1. scandium oxysulphide in P63/mmc: HSE06 calculated minimum direct band gap 3.815 eV
2. LiLuPdSn in F-43m: HISS+SOC calculated minimum direct band gap 1.025 eV, harmonic mean of the directional hole effective masses 0.178 m_0